[r2SCAN+rVV10] Sc2Te2Se (C2/m, #12): calculated density = 5.11 g/cc, formation energy ΔE_cp relative to the most competing phases = 13 meV per atom, cohesion energy = 4.83 eV atom⁻¹
[r2SCAN] half-Heusler PdTiSb: volume = 20.1 A^3/atom
[r2SCAN] V3NaS6 (P-1, #2), nonmagnetic calculation: heat of formation = -1.11 eV atom⁻¹
[r2SCAN] MgSe (P42/mnm): calculated density = 3.13 g/cc, formation energy ΔE_cp relative to the most competing phases = 30 meV per atom, cohesion energy = 3.56 eV atom⁻¹; vs observed: MgSe (phase not stated): cohesive energy 662 kJ/mol (heats of formation); MgSe (rock salt, Fm-3m): density 4.2 g/cm³
[r2SCAN+rVV10] In3P2 (Pm, #6): heat of formation = -0.26 eV atom⁻¹
[r2SCAN] SnAg2SrO4 (Pc, #7): volume = 15.0 A^3/atom
[r2SCAN] GaW (P4/nmm, #129): volume = 15.3 A^3/atom
[r2SCAN] Ag2NO3F (P-6m2, #187): total magnetic moment per atom = 0.00 μ_B/atom
[r2SCAN+rVV10] SiAs2Se5 (C2/m, #12): calculated density = 4.68 g/cc, formation energy ΔE_cp relative to the most competing phases = 29 meV per atom, cohesion energy = 3.30 eV atom⁻¹
[r2SCAN+U] CoNaF3 (Cmcm, #63): B_0 = 72 GPa
[r2SCAN] Ru6Bi8Sr7O42 (P3, #143): G = 40 GPa, Young's modulus = 104 GPa
[r2SCAN+U+rVV10] K4AgCuSiF12 (P2/m): largest local moment = 0.80 Bohr magnetons, μ_0M = 0.00 T
[r2SCAN] Bi2ZrY2Se (P63/mmc, #194): G = 43 GPa, Young's modulus = 108 GPa
[r2SCAN+rVV10] AgBi3 (P21/m): calculated density = 9.88 g/cc, formation energy ΔE_cp relative to the most competing phases = 20 meV per atom, cohesion energy = 2.68 eV atom⁻¹, DOS at the Fermi level = 0.17 per eV per atom
[PBEsol] VTiAs2 (P21/m, #11), (101) facet: workfunction = 4.64 eV
[r2SCAN+rVV10] Bi2CaSiO6 (P212121, #19): volume = 14.2 A^3/atom
[r2SCAN+rVV10] Rh2OS2 (Ibca): total magnetic moment per atom = 0.00 μ_B/atom
[r2SCAN] PtRh3Co12 (Imm2, #44): calculated density = 10.72 g/cc, formation energy ΔE_cp relative to the most competing phases = 19 meV per atom, cohesion energy = 4.94 eV atom⁻¹, DOS at the Fermi level = 0.74 per eV per atom
[r2SCAN] Ta5B3 (I4/mmm, #139): heat of formation = -0.38 eV atom⁻¹
[r2SCAN] FeTh2C2 (I4/mmm, #139): B_0 = 130 GPa
[r2SCAN+rVV10] BiAg5SeS3 (P21, #4): volume = 20.4 A^3/atom
[r2SCAN+rVV10] AlNiAsSe (P3m1, #156): heat of formation = -0.59 eV atom⁻¹
[diffusion Monte Carlo on cohesion (with LDA's fixed nodes, against r2SCAN+rVV10)] AlPSe2S2 (P222, #16): DMC correction to the cohesive energy = -0.12 eV atom⁻¹
[r2SCAN] KCN (P4mm, #99): calculated density = 1.82 g/cc, formation energy ΔE_cp relative to the most competing phases = 167 meV per atom, cohesion energy = 4.75 eV atom⁻¹; vs observed: KCN (Fm-3m): density 1.52 g/cm³ (289 K)
[r2SCAN] MoMn2N3 (Cm, #8): stabilization energy of the best altermagnetic state over the best non-altermagnetic state = -10.1 meV per magnetic atom
[r2SCAN] W2MoN5 (Cm): heat of formation = -0.50 eV atom⁻¹
[r2SCAN+U] InAl2TiO6 (R32): calculated density = 4.36 g/cc, formation energy ΔE_cp relative to the most competing phases = 49 meV per atom
[r2SCAN] full-Heusler ZrCo2Si: calculated density = 7.44 g/cc, formation energy ΔE_cp relative to the most competing phases = 93 meV per atom, cohesion energy = 5.49 eV atom⁻¹, DOS at the Fermi level = 0.18 per eV per atom
[r2SCAN] Cr2TiZrGe2 (P-62m, #189): G = 88 GPa, Young's modulus = 214 GPa
[r2SCAN] RuPtCu2O5 (P2/m, #10): volume = 11.2 A^3/atom
[r2SCAN] Cd2Sc2O5 (Imma): calculated minimum vertical gap between the valence and conduction bands = 1.80 eV
[r2SCAN] FeCu2S3 (Imm2, #44): total magnetic moment per atom = 0.00 μ_B/atom